First-principles data

AuYMg$_{2}$ [F-43m], substitutional calcium on the yttrium site (Ca$_{Y}$), 1 out of 8
functional: DFT (r2SCAN)
substitutional energy: 0.62 eV

Zn$_{2}$Pt$_{3}$Mg$_{3}$ [P6$_{3}$/mcm], substitutional aluminum on the zinc site (Al$_{Zn}$), 1 out of 8
functional: r2SCAN+SOC
remark: doubtful: it includes the strain energy of another functional's geometry
substitutional energy: -0.77 eV

CsSnSb [P63mc], Te substituting for Sb, 1 in 8
functional: hybrid DFT (HSE06)
remark: doubtful: it includes the strain energy of another functional's geometry
substitutional energy: -0.01 eV

PaP$_{2}$ [P4/nmm], substitutional yttrium on the protactinium site (Y$_{Pa}$), 1 out of 8
functional: hybrid DFT (HSE06)
remark: doubtful: it includes the strain energy of another functional's geometry
substitutional energy: -0.04 eV

Al$_{2}$Ga$_{4}$PSb$_{5}$ [P3m1], substitutional germanium on the gallium site (Ge$_{Ga}$) (site 4 of 4), 1 out of 12
functional: DFT (r2SCAN)
substitutional energy: 1.30 eV

Ba2Zn2PAsO [Cm], Cu substituting for Zn (site 2 of 2), 1 in 8
functional: DFT (r2SCAN)
substitutional energy: 0.90 eV

Ga$_{3}$Pt$_{4}$Sr$_{2}$As [C222], substitutional nickel on the platinum site (Ni$_{Pt}$) (site 1 of 3), 1 out of 12
functional: SOGGA
remark: doubtful: it includes the strain energy of another functional's geometry
substitutional energy: 1.02 eV

rhombohedral LaGaO3 [R-3c], Hg substituting for Ga, 1 in 6
functional: DFT (LDA)
remark: doubtful: it includes the strain energy of another functional's geometry
substitutional energy: 6.62 eV

Hf$_{4}$C$_{2}$SbAs [P-6m2], substitutional zirconium on the hafnium site (Zr$_{Hf}$) (site 1 of 2), 1 out of 16
functional: WC
remark: doubtful: it includes the strain energy of another functional's geometry
substitutional energy: -0.05 eV

SrAl3Si [I4mm], Ge substituting for Si, 1 in 5
functional: hybrid DFT (HSE06)
substitutional energy: -0.21 eV

AuNi₅Te₈ [I4̄m2], Zn_{Ni} center (4-fold site), on 1 of 10 sublattice sites
functional: DFT (r2SCAN)
substitutional energy: -0.18 eV

AlCr$_{3}$Nb$_{2}$ [R-3m], substitutional indium on the aluminum site (In$_{Al}$), 1 out of 4
functional: DFT-PBEsol
substitutional energy: 1.79 eV